Within r²SCAN-D4/SMD//B3LYP-D4, the aqueous cleavage of the Ge-Si bond of GeH(SiH3)F-SiH3 (a cluster model of SiGe) by water (3 further explicit waters, in pure water, associative path) (remark: this method missed its lab check) is found to have a Gibbs energy of the reactant complex relative to the separated reactants (25 °C) of 17.7 kJ/mol, a Gibbs energy of the first intermediate relative to the separated reactants (adduct, 25 °C) of 13.9 kJ/mol, a Gibbs energy of the second transition state relative to the separated reactants (Ge-Si breaks and H transfer, 25 °C) of 150.4 kJ/mol, a Gibbs energy of the second intermediate relative to the separated reactants (with the bond broken and a new group on the center, 25 °C) of 147.2 kJ/mol, a Gibbs energy of the third transition state relative to the separated reactants (2 H transfers, 25 °C) of 138.3 kJ/mol and a Gibbs energy of the product complex relative to the separated reactants (25 °C) of -2.1 kJ/mol.